Calculations on copper-site palladium (site 3 of 3) in orthorhombic strontium copper aluminum germanide Sr2Cu4AlGe3 [C222, #21] (1 out of 12) with r2SCAN meta-GGA yield a lattice parameter a of 5.983 Å, a lattice parameter b of 5.980 Å, a lattice constant c of 10.32 Å, a doped-site bond distance d_avg, averaged over the 5 nearest neighbours of 2.556 Å and a ΔV/V (per-atom volumes) of 0.654 %. Calculations on orthorhombic strontium zincate (SrZnO2) [Pna21, #33] with GGA-PBEsol yield an enthalpy of formation of -2.08 eV atom⁻¹. With HSE06 hybrid DFT, we obtain for the monoclinic CaHOAt (010) surface [C2/m, #12] (film 6.2 angstroms in thickness) an ionization potential (IP) of 6.08 eV. Calculations on triclinic W7Mo2Nb12Hf7C21 [P1, #1] (near configuration) with r2SCAN meta-GGA yield an electronic density of states near the Fermi level (within about 0.4 eV) of 0.282 states/eV per atom.